First-principles data

Task: estimate the r²SCAN ΔSCF result for the O atom (of those within 4 Å) whose 1s level changes most at an O vacancy (charge +2) in amorphous oxide of In and Ga in the atomic ratio 1:1 (remark: not checked against measurements; a learned potential made the glass; without the cell's charged background, about 0.2 eV higher per unit of positive charge; some sites aren't minima in HSE06; some sites include a lasting rearrangement of the glass).
Answer: core-level O 1s binding-energy shift (relative to its element's mean in the defect-free film, mean over 38 sites) 0.33 eV, core-level O 1s binding-energy shift (relative to its element's mean in the defect-free film, lowest of 38 sites) -0.83 eV, core-level O 1s binding-energy shift (relative to its element's mean in the defect-free film, highest of 38 sites) 1.23 eV, core-level O 1s binding-energy shift (relative to its element's mean in the defect-free film, mean over the 10 sites where it's bonded to 2 In and 1 Ga) 0.20 eV, core-level O 1s binding-energy shift (relative to its element's mean in the defect-free film, mean over the 3 sites where it's bonded to 2 In and 2 Ga) 0.95 eV and core-level O 1s binding-energy shift (relative to its element's mean in the defect-free film, mean over the 3 sites where it's bonded to 3 In) -0.15 eV

Task: estimate the r2SCAN result for an O atom (bonded to 2 Ga and 1 Zn; 3.33 Å from the defect) at interstitial H (charge -1; as a hydroxyl; nearest metals Ga at 2.4 Å, Zn at 2.5 Å, Zn at 2.6 Å, Zn at 2.6 Å and Ga at 2.7 Å) in amorphous Ga-Zn oxide (Ga:Zn = 2:1) (remark: not checked against measurements; a learned potential made the glass; metals trap two of the electrons; includes a lasting rearrangement of the glass; without the cell's charged background, about 0.2 eV higher per unit of positive charge; with the core hole its sign may differ).
Answer: initial-state O 1s binding-energy shift (relative to its element's mean in the defect-free film) 0.21 eV and initial-state O 1s binding-energy shift (relative to the same atom without the defect) 0.19 eV

Task: estimate the rev-vdW-DF2 result for HI adsorbed on Al-terminated RuAl(100) precovered with 5.6 I per nm² (1.07 nm² cell) (remark: this method missed its lab check on clean surfaces; an adsorbed state may be short-lived).
Answer: adsorption energy (negative if bound) -0.49 eV

Task: estimate the PBEsol result for B/1T-ZrS₂ monolayer (single adatom) (remark: not checked against measurements).
Answer: adsorption energy from the free atom (negative if bound) -4.877 eV

Task: estimate the ωB97M-V/SMD//B3LYP-D4 result for the aqueous-phase reaction in which peroxyacetic acid oxidizes the Ge-Ge bond of the germanium model cluster Ge(OH)₂F-GeH₃ (3 additional explicit water molecules, 1 M etchant, stepwise oxidation) (remark: this method missed its lab check).
Answer: Gibbs energy of the reactant complex relative to the separated reactants (25 °C) 18.0 kJ/mol, Gibbs energy of the first transition state relative to the separated reactants (Ge-O forms and 2 H transfers, 25 °C) 59.9 kJ/mol, Gibbs energy of the first intermediate relative to the separated reactants (adduct, 25 °C) 32.2 kJ/mol, Gibbs energy of the second transition state relative to the separated reactants (Ge-O forms, 25 °C) 56.2 kJ/mol, Gibbs energy of the second intermediate relative to the separated reactants (adduct, 25 °C) 46.1 kJ/mol and Gibbs energy of the product complex relative to the separated reactants (25 °C) -347.4 kJ/mol

Q: What does r²SCAN + Kubo-Greenwood on PBEsol geometries give for a random distribution of Ru on the Mo sublattice of Mo (Im-3m) (c = 3.0/100 per lattice site, no phonons, direction-averaged)?
A: The residual resistivity is 7.2 μΩ cm and the residual resistivity per defect concentration is 2.4 μΩ cm per % of sites.

Q: What does PBE0-D3(BJ)//ωB97X-D3(BJ) give for the gas-phase ligand exchange HfF4 + BBr3 → HfBrF3 + BBr2F (remark: not checked against measurements)?
A: The reaction enthalpy at 298 K is -45.0 kJ/mol.

Task: estimate the ωB97M-V/SMD//B3LYP-D4 with no outer waters result for [Ru(C₆H₁₈N₄)(H₂O)₂]³⁺ in aqueous solution (octahedral, doublet, ligand bound by 4 amine N; ligand, in any protonation state: triethylenetetramine).
Answer: HOMO energy -10.198 eV, LUMO energy (may be a diffuse state) -1.375 eV, continuum solvation energy -1698.4 kJ/mol and dipole moment (about the center of mass) 3.31 D

Q: What does PBEsol ΔSCF on r²SCAN+rVV10 geometries give for a C atom (in C2H6Al; bonded to 3 H and Al, and to Ti of the surface) of reacted AlHMe2 (split into C2H6Al (on Si and Ti) and H (on Si and Ti)) on clean C54 TiSi₂(001) surface (0.64 nm⁻² coverage) (remark: not checked against measurements; the thin slab distorts; the surface is metastable, as it has a lower form; other products may be lower)?
A: The core-level C 1s binding-energy shift (relative to C bonded to 3 H and Al in gaseous AlHMe2, after adding the adsorbate-free surface's work function) is -1.58 eV.

Task: estimate the r²SCAN+rVV10 result for layered hexagonal (held flat) Al0.67Sc0.33N with C on 4.17% of the anion sites and O on 4.17% of the anion sites (zero stress, one Al₃₂Sc₁₆C₂N₄₄O₂ special quasirandom structure (SQS)).
Answer: effective coordination number of Al 4.4, mean bond length of Al 1.971 Å, effective coordination number of Sc 4.8, mean bond length of Sc 2.111 Å, effective coordination number of N 4.5 and mean bond length of N 2.009 Å

Q: What does LAK on r²SCAN geometries give for cerium-doped cubic-phase SrTiO₃ (Pm-3m) (Ce on 3.7% of Ti sites, 6.2×10²⁰ Ce atoms per cm³) (neutral dopants on a regular lattice, r2SCAN cell of the dopant-free crystal, SOC off) (remark: not checked against measurements; forms that distort the whole host were lower)?
A: The band velocity relative to the undoped band's (corrected for the array's band folding, conduction band, at the level that one electron per dopant would reach) is 1.01, the spectral weight kept by the unfolded band (conduction band, at the level that one electron per dopant would reach) is 75 %, the share of the band on Ce (conduction band, at the level that one electron per dopant would reach) is 0.2 % and the share of the band on the replaced atom before doping (conduction band, at the level that one electron per dopant would reach) is 3.6 %.

Q: What does HSE06 give for interstitial C near the interface of SiO2 on the polar faces of 4H-SiC (4.5 Å into the amorphous SiO2 from interface 2, the C face, (000-1), of 4H-SiC against SiO2, bonded to 1 O + 1 Si at charge +2, bonded to 1 O + 2 Si at charge -2) (remark: one site in one model; one charge is only metastable; includes a wider rearrangement of the stack; its rebonding leaves an atom further out short of a bond; involves a charge that breaks a bond of the interface's own; not converged with the cell's size; this method missed its lab check; includes rebonding)?
A: The mass-weighted displacement ΔQ between the charge states (-1/-2) is 16.2 amu^½ Å.